Simulation summary

| Compound | Space group | Functional | Remark | top zone-centre optical mode [cm⁻¹] |
|---|---|---|---|---|
| BaRu(BO$_3$)$_2$ | R$\bar{3}$, no. 148 | DFT-r2SCAN | has imaginary modes; without LO-TO splitting | 1190 |
| Tb$_3$Cu$_3$Sb$_4$ | I$\bar{4}$3d, no. 220 | DFT-r2SCAN | without LO-TO splitting | 205 |